First-principles data

With DD-r²SCANH, we obtain for NaYP2O7 (P21) a calculated widest gap near the Fermi level of 9.651 eV and a calculated gap between filled and empty levels of 9.651 eV.
Calculations on ScIn2AlN4 (R3m, rhombohedral) with rev-vdW-DF2 yield a calculated widest gap near the Fermi level of 1.550 eV and a calculated gap between filled and empty levels of 1.550 eV.